Simulation summary

[r²SCAN ΔSCF on r²SCAN+rVV10 geometries] hydroxylated MgO(111), with 13.1 bridging OH per nm², surface Mg atom (bonded to 6 O; 1.1 Å below the surface's top heavy atom; one of 12 alike): core-level Mg 2p3/2 binding-energy shift (relative to the substrate's own line) = 0.14 eV, initial-state part of the Mg 2p3/2 shift (relative to the substrate's own line) = -0.08 eV, final-state (screening) part of the Mg 2p3/2 shift (relative to the substrate's own line) = 0.22 eV
[r²SCAN ΔSCF on r²SCAN+rVV10 geometries] pristine (001) facet of C54-type TiSi2, Mg atom (bonded to 7 C, and to 2 Si and Ti of the surface) of intact adsorbed MgCp2, adsorbate coverage of 0.64 per nm² (remark: not checked against measurements; the thin slab distorts; the surface is metastable, as it has a lower form; partly dissociated, with a bond stretched by over 18%): core-level Mg 2p3/2 binding-energy shift (relative to Mg bonded to 10 C in gaseous MgCp2, after adding the adsorbate-free surface's work function) = -2.03 eV, initial-state part of the Mg 2p3/2 shift (relative to Mg bonded to 10 C in gaseous MgCp2, after adding the adsorbate-free surface's work function) = 0.58 eV, final-state (screening) part of the Mg 2p3/2 shift (relative to Mg bonded to 10 C in gaseous MgCp2, after adding the adsorbate-free surface's work function) = -2.61 eV